DFT results

Task: estimate the RPBE at r2SCAN's lattice result for Ga_As-C_As in zinc-blende GaAs [F-43m] (charge state -1, Cs symmetry) (remark: the structure may be metastable in r2SCAN; may depend on the cell's size and k-points).
Answer: average C–Ga bond length over 4 bonds to the defect C 2.037 Å